Simulation summary

Ru3Al (space group Pm-3n) was studied in PBEsol, where its volume equals 13.7 Å³/atom. Within PBEsol, orthorhombic NbMoSi4 (space group Cmmm) is found to have a volume of 13.9 Å³/atom. Within SevenNet-0 (machine-learned potential), V2AlC MAX phase is found to have a volume of 12.1 Å³/atom. tetragonal RuIrGeTi (space group P4mm) was studied in MACE-MPA-0 (machine-learned potential), where its volume equals 14.4 Å³/atom.